Simulation summary

Compound & Symmetry & System & Theory & Remark & Result \\
\hline
Ge3Sc2SeTe5 & R3m & - & HSE03 & - & density of states within about 0.4 eV of the Fermi level 0.160 states/eV per atom \\
orthorhombic BaBi2O4 & Cmcm & - & LDA & doubtful: it includes the strain energy of another functional's geometry & formation energy -1.9 eV/atom \\
orthorhombic NbTaAl & Imma & - & HSEsol & - & density of states within about 0.2 eV of the Fermi level 0.507 states/eV per atom \\
monoclinic RbSbO2 & C2/c & - & GGA-PBEsol & - & lowest optical phonon at the zone centre (negative if imaginary) 54.12 cm⁻¹; mean lattice thermal conductivity at 300 K 1.539 W/(m K); mean lattice thermal conductivity at 300 K with a single isotope of each element 1.542 W/(m K) \\
tetragonal Mg4CuGa & I422 & ε_biax = +1.5% in the (100) plane & PET-MAD-S 1.6 (machine-learned potential) & - & volume 19 Å³/atom \\
cubic WMo2 & Fd-3m & - & r²SCAN & - & density of states within about 0.2 eV of the Fermi level 1.204 states/eV per atom \\
TiTaMo4 & Cmmm & - & r²SCAN+SOC & - & formation energy -0.2 eV/atom \\
rhombohedral ordered Cd0.25Zn0.75Te & R3m & uniaxial strain ∥ [11-20]: +3% & SevenNet-l3i5 (machine-learned potential) & - & energy relative to the unstrained cell 3.930 meV/atom; uniaxial stress, positive in tension 1.351 GPa \\
monoclinic In5N3As2 & C2 & - & PET-OMAD-S (machine-learned potential) & - & volume 20 Å³/atom \\
Na2In3Br5 & C2/m & - & r²SCAN & - & volume 32 Å³/atom \\
Sn3HfO8 & C2/m & on the lattice of Sn3GeO8 & HSE06 & - & theoretical smallest direct gap 4.684 eV \\
orthorhombic TlHBr & Immm & - & HSE06 & doubtful: it includes the strain energy of another functional's geometry & formation energy -0.6 eV/atom \\
orthorhombic Ru3WO8 & Immm & - & r²SCAN+D3(BJ) & doubtful: the cell and its end members may not have kept one structure & energy of mixing from RuO2 and WO2 in the P42/mnm structure -78.21 meV/atom \\
hexagonal ScHfN2 & P63/mmc & - & HSE06 & - & theoretical band gap 0.0 eV \\
tetragonal Ta5Mo & P4/mmm & - & r²SCAN & - & density of states within about 0.4 eV of the Fermi level 1.093 states/eV per atom; highest zone-centre vibration of the computed cell 219.0 cm⁻¹ \\
orthorhombic ordered Ca4NBiTe0.5Se0.5 & Amm2 & - & HSE06 & - & theoretical band gap 1.4 eV \\